First-principles data

- Fe2AgGa3 (space group P4/mmm): HSE06 (remark: doubtful: it relaxed to a cell whose proportions differ from the given one's by over 8%) density of states within about 0.2 eV of the Fermi level 0.245 states/eV per atom, spin polarisation near the Fermi level -6.16 %, largest spin moment on one atom 2.742 μB
- In5SbTe9 (space group P31m): SCAN+rVV10 volume 31.9 Å³ per atom
- Cs2MgPb (space group Cmcm): r2SCAN bulk modulus 11 GPa
- RbAlS2 (space group P42/m): PET-OMat-S+D3(BJ) (machine-learned potential) lowest optical phonon at the zone centre (negative if imaginary) 33.63 cm⁻¹
- In3GaBSb5 (space group R3m), -1% uniaxial strain along [0001]: PBEsol volume 29.8 Å³ per atom
- Ag3CuSe2 (space group R32): SevenNet-l3i5 (machine-learned potential) bulk modulus 39 GPa
- KFeAlH6 (space group P312): PBEsol+DMFT largest lasting moment of a d shell in the paramagnet 0.000 μB, largest instantaneous moment of a d shell 1.294 μB
- SbGa3Se4Te2 (space group Cm), -0.8% [100] uniaxial strain: GW (G0W0@PBEsol) calculated smallest direct gap 1.824 eV